Computed values

* interstitial O near the amorphous Al2O3/β-Ga2O3(-201) interface, 0.7 Å into the β-Ga2O3 from interface 1, bonded to 3 Ga at charge +1, bonded to 3 Ga at charge -2: r2SCAN meta-GGA (remark: one site in one model; the defect moves or rebonds away from this site; the same calculation in HSE06 missed its lab check) transition level above valence band of β-Ga2O3 (+1/0) 0.53 eV